{"compound": "KBi2InO6", "space_group": "R3", "method": "r2SCAN", "maximum thickness-extensional electromechanical coupling coefficient k_t² [%]": 2.5, "maximum longitudinal piezoelectric strain coefficient d [pC/N]": 8.0, "largest e_33 over all crystal orientations [C/m²]": 0.89, "maximum piezoelectric voltage constant g_33 over all directions [mV m/N]": 39.4, "hydrostatic piezoelectric coefficient d_h [pC/N]": 4.7, "maximum shear-mode piezoelectric charge constant among all cuts [pC/N]": 15.3}
{"compound": "YBiO₂Se", "space_group": "I4mm", "method": "r2SCAN", "maximum thickness-extensional electromechanical coupling coefficient k_t² [%]": 3.1, "maximum longitudinal piezoelectric strain coefficient d [pC/N]": 25.7, "largest e_33 over all crystal orientations [C/m²]": 1.04, "maximum piezoelectric voltage constant g_33 over all directions [mV m/N]": 68.2, "hydrostatic piezoelectric coefficient d_h [pC/N]": 2.7, "maximum shear-mode piezoelectric charge constant among all cuts [pC/N]": 64.8}
{"compound": "Ca₂CdP₂", "space_group": "Cmc2₁", "method": "r2SCAN", "maximum thickness-extensional electromechanical coupling coefficient k_t² [%]": 4.3, "maximum longitudinal piezoelectric strain coefficient d [pC/N]": 15.8, "largest e_33 over all crystal orientations [C/m²]": 0.66, "maximum piezoelectric voltage constant g_33 over all directions [mV m/N]": 96.9, "hydrostatic piezoelectric coefficient d_h [pC/N]": 5.5, "maximum shear-mode piezoelectric charge constant among all cuts [pC/N]": 21.5}
{"compound": "B4 MgSe", "method": "r2SCAN", "maximum thickness-extensional electromechanical coupling coefficient k_t² [%]": 4.0, "piezoelectric charge coefficient d_33 along the direction of its maximum [pC/N]": 10.0, "max. longitudinal piezoelectric e coefficient [C/m²]": 0.44, "maximum piezoelectric voltage constant g_33 over all directions [mV m/N]": 145.7, "hydrostatic piezoelectric coefficient d_h [pC/N]": 0.7, "maximum shear-mode piezoelectric charge constant among all cuts [pC/N]": 13.3}
{"compound": "Sr₄BiSbO", "space_group": "I4mm", "method": "r2SCAN", "maximum thickness-extensional electromechanical coupling coefficient k_t² [%]": 11.7, "maximum longitudinal piezoelectric strain coefficient d [pC/N]": 22.4, "largest e_33 over all crystal orientations [C/m²]": 1.09, "maximum piezoelectric voltage constant g_33 over all directions [mV m/N]": 125.6, "hydrostatic piezoelectric coefficient d_h [pC/N]": 12.8, "maximum shear-mode piezoelectric charge constant among all cuts [pC/N]": 20.8}